DFT results

Compound & Case & Theory & Remark & q$_{Bader}$(attacked Al) [e] & Bader charge on the leaving O atom [e] & AIM charge on the attacking hydrogen atom from the reactant molecule [e] & Bader charge on the transferred H atom [e] \\
\hline
amorphous Al2O3 & reaction Al-O + H2 → Al-H + H-O of one molecule with one Al-O bond, at one 1.72 Å bond picked for a low transition state, with the attacked Al bonded to 4 O, and the leaving O to 3 Al at angles of 127° and 148° to the bond, at the transition state & r2SCAN+rVV10 & a learned potential made the glass; other bonds change too; the attacked bond doesn't fully break; a higher saddle may lie on the way & 2.48 & -1.51 & -0.60 & 0.48 \\